| Compound | Symmetry | Case | Functional | Formation energy [eV] |
|---|---|---|---|---|
| monoclinic N3PSi | P21 | point defect V_Si^{×}, Si-rich | r2SCAN+rVV10 | 9.39 |
| Sr2IrO4 | I41/acd | neutral O vacancy, O-rich | r2SCAN+rVV10 | 3.26 |
| Sc4ZrN4 | I4/m | neutral N vacancy, N-rich | r2SCAN | 4.72 |
| orthorhombic As4SSc5 | Immm | point defect V_S^{×}, S-rich | r2SCAN | 4.72 |
| tetragonal Ir2LiZn4 | I4/mmm | point defect V_Zn^{×}, Zn-rich | r2SCAN | 0.17 |
| cubic Ag3HfTe4 | P-43m | point defect V_Ag^{×}, Ag-rich | r2SCAN | 1.29 |
| AlRuO4 | P21/c | neutral Al vacancy, Al-rich | r2SCAN | 10.49 |
| tetragonal tristrontium aluminate | I4/mmm | point defect V_O^{×}, O-rich | r2SCAN | 6.32 |
| tetragonal CrFeO6Te | P-421m | point defect V_Te^{×}, Te-rich | r2SCAN+U | 9.39 |
| Zr2InN | P63/mmc | neutral In vacancy, In-rich | r2SCAN | 2.65 |
| cubic CdSe4Zn3 | P-43m | point defect V_Se^{×}, Se-rich | HSE06 | 3.53 |
| monoclinic As3FeO9 | Cc | point defect V_O^{×}, O-rich | r2SCAN+U | 1.58 |